{"formula": "Pca2_1 ZrO2 (111) slab in vacuum (3 cation layers)", "case": "polar axis ∥ c, adsorbate-free", "xc": "HSE06 on r2SCAN+rVV10 geometries", "remark": "this method missed its lab check; the k-mesh can miss a band edge", "ionization energy from the bulk VBM at the positive polar surface [eV]": 7.60, "IE from the bulk valence band edge (P⁻ face) [eV]": 8.45}
{"formula": "a free-standing (011) film of 4 cation layers cut from polar orthorhombic (Pca21) Hf0.5Zr0.5O2", "case": "polar axis c, Hf and Zr in alternate planes, with 1 × (F⁻ added on the positive face and O replaced by F on the negative face) per 37 Å² cell", "xc": "one-shot HSE06 on r2SCAN+rVV10 orbitals and geometries", "remark": "this method missed its lab check; the k-mesh can miss a band edge", "ionization energy from the bulk VBM at the positive polar surface [eV]": 9.31, "IE from the bulk valence band edge (P⁻ face) [eV]": 7.44}
{"formula": "a free-standing (110) film of 2 cation layers cut from tetragonal (P42/nmc) HfO2", "case": "indexed on a 3.6 × 3.6 × 5.2 Å cell, bare, held to its symmetry", "xc": "one-shot HSE06 on r2SCAN+rVV10 orbitals and geometries", "remark": "not checked against measurements; keeps its phase only while its symmetry is held; the k-mesh can miss a band edge", "IP (average of both sides) [eV]": 6.89, "χ (mean of both faces) [eV]": 3.62, "calculated electronic band gap (counting any surface states) [eV]": 3.27}